We ran Boltzmann equation in the hybrid HSE06 on ordered Sc3.5In1.5N in Cmmm and found that its mean phonon Γ/ω (HSE06, 300 K) is 0.7 %.